{"compound": "Au₂AgSn", "space_group": "P6̄m2", "system": "+1.6% biaxial strain in (0001), no Poisson relaxation", "method": "PBEsol", "calculated band gap [eV]": 0.00}
{"compound": "ordered Zr₀.₅Ti₀.₅N", "space_group": "P4/mmm", "method": "PBEsol", "volume [Å³ per atom]": 10.8}
{"compound": "Hf₂MoN₃", "space_group": "P3̄m1", "system": "biaxial ε∥ = -1.2%, (0001) plane", "method": "PBE", "volume [Å³ per atom]": 11.1}
{"compound": "Al₂NP", "space_group": "R3m", "system": "-0.8% [11̄00] uniaxial strain", "method": "BLYP", "energy relative to the unstrained cell [meV/atom]": 0.427, "uniaxial stress, positive in tension [GPa]": -1.146}
{"compound": "3R-lithium titanium disulfide", "space_group": "R3̄m", "method": "PET-OMat-S (machine-learned potential)", "shear modulus (Hill average) [GPa]": 39.96, "Young's modulus (Hill average) [GPa]": 98.92, "elastic constant C11 [GPa]": 123.7, "elastic constant C12 [GPa]": 22.83, "elastic constant C13 [GPa]": 38.73, "elastic constant C33 [GPa]": 118.2}
{"compound": "germanium difluoride", "space_group": "Pnma", "system": "under uniaxial strain of +3% in the [010] direction, other dimensions fixed", "method": "rev-vdW-DF2", "mean distance to the nearest neighbour [Å]": 1.901, "shortest distance from F to its first shell of neighbours [Å]": 1.851, "longest distance from F to its first shell of neighbours [Å]": 2.002}
{"compound": "alpha-GeSe", "space_group": "Pnma", "method": "r2SCAN+rVV10", "remark": "doubtful: it includes the strain energy of another functional's geometry", "formation energy [eV per atom]": -0.20, "experiment": "formation enthalpy = -50.3 kJ/mol (298.15 K, fluorine combustion calorimetry)"}
{"compound": "In2GaSc2Sb5", "space_group": "Imm2", "method": "PBE", "mean electron effective mass [electron masses]": 0.51}
{"compound": "titania", "space_group": "P3₁21", "system": "biaxial ε∥ = -2%, (0001) plane", "method": "vdW-DF-C09", "calculated smallest direct gap [eV]": 3.574, "experiment": "unstrained TiO2 (anatase, I41/amd): smallest direct gap = 3.5 eV"}
{"compound": "cubic lanthanum aluminum oxide", "system": "biaxial ε∥ = -0.5%, (001) plane", "method": "PBE+D3(BJ)", "remark": "doubtful", "hole mass (harmonic mean over directions) [m_e]": 0.908}
{"compound": "ordered Ge₀.₅Si₂.₅N₄", "space_group": "I4̄", "system": "+1.6% biaxial strain in (001), no Poisson relaxation", "method": "HSE06@PBE", "calculated band gap [eV]": 4.95}
{"compound": "FeCoPtNi", "space_group": "Pmmm", "system": "+2% [010] uniaxial strain", "method": "PET-OMat-S (machine-learned potential)", "volume [Å³ per atom]": 12.5}
{"compound": "rhombohedral Ba₂BiSbO₆", "system": "+1.6% biaxial strain in (101̄0), no Poisson relaxation", "method": "HSE06@PBE", "calculated smallest direct gap [eV]": 3.990}
{"compound": "zirconium germanate", "space_group": "P4̄m2", "method": "PBE", "density [g/cm³]": 5.761, "mean distance to the nearest neighbour [Å]": 1.957, "lattice constant a [Å]": 3.460, "lattice constant c [Å]": 5.487, "mean distance from the Ge site to its 4 nearest neighbours [Å]": 1.930}
{"compound": "VNbO₄", "space_group": "I4₁md", "system": "ferromagnetic", "method": "PBE", "density of states within about 0.4 eV of the Fermi level [states/eV per atom]": 0.358, "spin polarisation near the Fermi level [%]": 90.44, "largest spin moment on one atom [μB]": 1.960}
{"compound": "Pb2SSe", "space_group": "R-3m", "system": "+1.5% biaxial strain in the (0001) plane, other dimensions held", "method": "PBE", "energy relative to the unstrained cell [meV/atom]": 4.705, "mean in-plane stress, positive in tension [GPa]": 1.576}